DFT results

Compound  Space group  Method  Formation energy [eV per atom]  experimental value
monoclinic Hg2SeS4  C2  r²SCAN  -0.08  -
rhombohedral ZrPdCa2O6  R3  r²SCAN  -2.57  -
tetragonal Ga4RuCo2  P4/mmm  r²SCAN  -0.23  -
triclinic Hf3Te5  P-1  r2SCAN+rVV10  -0.94  -
orthorhombic CoNiYO4  Pmmn  r2SCAN+U  -2.14  -
hexagonal Hf2ScO6  P-62m  PBEsol  -3.15  -
orthorhombic HgPtSr2  Amm2  r2SCAN+rVV10  -0.70  -
monoclinic MnMoC  P2/m  r²SCAN  -0.10  -
tetragonal GaGe2Sb  I-42d  r2SCAN+rVV10  0.01  -
orthorhombic CuNb5B3  Cmcm  r²SCAN  -0.54  -
monoclinic Yb2LaN3  P2_1/m  r²SCAN  -1.48  -
cubic Fe3Nb3C  Fd-3m  PBEsol  -0.32  -
monoclinic Cr5S8  C2/m  r2SCAN+rVV10  -0.99  -
In2Te3  P61  r2SCAN+rVV10  -0.40  In2Te3 (F-43m): formation enthalpy -45.8 kcal/mol (298 K)
orthorhombic Zn3GeO5  Pca2_1  r²SCAN  -1.69  -
monoclinic MnBeF6  P2_1/m  r²SCAN  -2.90  -
monoclinic Y6O10  C2/m  r²SCAN  -3.54  -
CrGe3  Cmmm  r²SCAN  0.04  -
L12 Pd3Mn  Pm-3m  r²SCAN  -0.36  -
rhombohedral Sn3Na2S4  R-3m  r2SCAN+rVV10  -0.54  -
monoclinic AlAsS3  C2/m  r2SCAN+rVV10  -0.67  -
monoclinic VGa2CoTe6  P2/m  r2SCAN+rVV10  -0.30  -
triclinic Ta2CoO7  P-1  r2SCAN+U+rVV10  -2.45  -
rhombohedral Sn2BaO5  R-3m  r²SCAN  -2.16  -